compound & symmetry & case & theory & remark & result \\
\hline
AlScPAs & Cm, monoclinic & - & HSE06 & - & calculated VBM–CBM gap 1.99 eV \\
Zn$_2$CdMg$_2$O$_5$ & R3m, rhombohedral & - & LDA & - & hole effective mass (harmonic mean over directions) 0.614 m0 \\
Al$_2$GaBN$_4$ & I$\bar{4}$, tetragonal & -2% (001) biaxial strain & PBEsol & - & energy difference ΔE with respect to the unstrained lattice 8.673 meV per atom; average in-plane stress (σ$_{xx}$ + σ$_{yy}$)/2 (tensile > 0) -7.358 GPa \\
MoTiSSe$_3$ & P3m1, trigonal & - & GFN1-xTB (tight binding) & doubtful: it relaxed to a cell whose proportions differ from the given one's by over 8% & volume 19.2 A^3/atom \\
AgAlSiTe4 & I-4 & - & PBEsol & - & average electron effective mass 0.41 m0 \\
Cr3Si-type RhNb$_3$ & - & - & TM & - & density of states within about 0.2 eV of the Fermi energy 0.747 states/eV per atom \\
CoZr$_5$ & P4/mmm, tetragonal & [100], [001] shear strain component = +1.5% & PBEsol & - & lowest q = 0 optical phonon frequency ν$_{opt}$ (minus sign if imaginary) 59.11 cm-1 \\
Pd$_2$YLaMg$_2$Si$_4$ & C222, orthorhombic & - & PET-OMAD-S (machine-learned potential) & - & enthalpy of formation -0.78 eV atom⁻¹ \\
Al$_4$TeSe$_2$S & Pm, monoclinic & - & HSE06+D3(BJ) & - & average electron effective mass 0.41 m0 \\
Al$_2$MgO$_4$ spinel & - & -1% uniaxial strain parallel to [110] & HSE06 & - & calculated VBM–CBM gap 7.19 eV \\
β-Sn & I4$_1$/amd, tetragonal & +2.4% (100) biaxial strain & HSE06 & - & density of states within about 0.2 eV of the Fermi energy 0.419 states/eV per atom; avg. Fermi velocity v$_F$ 14.06 10⁵ m/s \\
SrIr2As2 & I4/mmm & - & HISS & - & lowest q = 0 optical phonon frequency ν$_{opt}$ (minus sign if imaginary) 89.64 cm-1 \\